Calculated properties

barium iron oxide BaFe4O7 [P63/m]; HSE12s (remark: not the ground state); net magnetic moment μ 1.7 μB per atom
CoPt3Ni4 intermetallic [Imm2]; DFT-PBEsol; net magnetic moment μ 0.7 μB per atom
vanadium disulfide [R3m], on the lattice of TaS2; TASK; net magnetic moment μ 0.3 μB per atom
SrMnSeO6 [P312], on the lattice of SrMnSO6; DFT-r2SCAN; net magnetic moment μ 0.3 μB per atom
NiBiF5 [C2/c], spins parallel; LDA+U; net magnetic moment μ 0.3 μB per atom
MnAg3 [P4/mmm], +1.2% shear strain between [110] and [001]; DFT-PBEsol; net magnetic moment μ 0.0 μB per atom
cuprous chromite [P63/mmc], spins up-up-down-down; AM05; net magnetic moment μ 0.0 μB per atom
Eu2PBr [R-3m], +1% uniaxial strain along [11-20]; DFT-PBEsol; net magnetic moment μ 3.5 μB per atom
Ni3Fe intermetallic [I4/mmm], on the lattice of Ni3Al; MS1; net magnetic moment μ 1.3 μB per atom; vs observed: unstrained Fe0.25Ni0.75 (Pm-3m): saturation moment per atom = 1.22 μB (single crystal, 300 K, atomically ordered, volume magnetization)
GdCdAsO [P4/nmm], -2.4% biaxial strain in the (001) plane, other dimensions held; DFT-r2SCAN; net magnetic moment μ 1.8 μB per atom
Ti2Co3Al [P4/mmm]; vdW-DF-C09; net magnetic moment μ 0.3 μB per atom
VAgCd2 intermetallic [P4/mmm]; TM; net magnetic moment μ 0.0 μB per atom
Fe5BPb2 [I4/mcm]; DFT-PBEsol (remark: doubtful: it relaxed to a cell whose proportions differ from the given one's by over 8%); net magnetic moment μ 1.3 μB per atom
iron bismuth fluoride FeBi2F8 [C2/m], +0.5% biaxial strain in the (001) plane; r2SCAN+rVV10; net magnetic moment μ 0.4 μB per atom
MnFe5PtCo [Amm2]; WC; net magnetic moment μ 2.2 μB per atom
copper aluminate [Fd-3m], -1% uniaxial strain along [001]; DFT-HSE06; net magnetic moment μ 0.1 μB per atom
sodium silver manganese hydride NaAgMnH6 [F-43m]; PBEsol+SOC; net magnetic moment μ 0.3 μB per atom
lanthanum ferrite [P4mm]; r2SCAN+rVV10; net magnetic moment μ 0.0 μB per atom; vs observed: LaFeO3 (orthorhombic perovskite, Pnma): saturation moment per atom = 0.0088 μB (single crystal, in a saturating field, weak ferromagnetic moment of canted antiferromagnet)
ordered Zr0.5Ti0.5Co [Fm-3m]; DFT-PBEsol; net magnetic moment μ 0.2 μB per atom
zincblende manganese telluride, +0.75% biaxial strain in the (111) plane; DFT-PBEsol; net magnetic moment μ 2.4 μB per atom
LaMnSbO6 [P312], +2% biaxial strain in the (0001) plane, other dimensions held; DFT-PBEsol; net magnetic moment μ 0.3 μB per atom
Sc6Ru4FeCo intermetallic [P4/mmm], +3% uniaxial strain along [100]; PBEsol+SOC; net magnetic moment μ 0.1 μB per atom
yttrium osmium oxide Y6OsO12 [R-3]; DFT-HSE06; net magnetic moment μ 0.1 μB per atom
Co4LiIn3 intermetallic [P4/mmm]; PBEsol+SOC; net magnetic moment μ 0.2 μB per atom